First-principles data

With r2SCAN, we obtain for Sc3Cu [Immm] a ħω_p of 3.27 eV, a Fermi-surface rms average of v_F of 3.13 ×10⁵ m/s, a figure of merit ρ_0λ of 15.3 ×10⁻¹⁶ Ω m², a lowest plasma frequency ω_p of 2.91 eV, a largest principal plasma frequency of 3.80 eV and a ρλ along the most favorable axis of 12.5 ×10⁻¹⁶ Ω m².